DFT results

Task: estimate the hybrid DFT (HSE06) result for RuTiAgBaO₆ (No. 216).
Answer: net spin moment 0.00 μB/atom

Task: estimate the r2SCAN+rVV10 result for H₄Si₆CO₁₂ (No. 166).
Answer: E_f -2.41 eV/atom

Q: What does DFT (r2SCAN) give for CoMn2Fe3O8 (P-1)?
A: The E_f is -1.75 eV/atom.

Task: estimate the r2SCAN+D4 result for IrAsI (P-3m1).
Answer: net spin moment 0.00 μB/atom